Formula & Symmetry & Functional & Remark & Magnetic moment [μB/atom] \\
\hline
orthorhombic Au₂BaGeSe₄ & I222 & r²SCAN+rVV10 & - & 0.00 \\
cubic BiLa₃O₆ & Ia3̄ & DFT-r2SCAN & - & 0.00 \\
MgWRh2 & Fm-3m & DFT-r2SCAN & - & 0.34 \\
tetragonal BaS₃ & P4̄2₁m & DFT-r2SCAN & - & 0.00 \\
tetragonal Al₂Ta & I4₁/amd & DFT-r2SCAN & - & 0.00 \\
hexagonal TiTe & P6₃/mmc & DFT-r2SCAN & the magnetic order is undecided & 0.00 \\
monoclinic ZnMg₂S₃ & Cc & r²SCAN+rVV10 & - & 0.00 \\
wurtzite InSb & P63mc & DFT-r2SCAN & - & 0.00 \\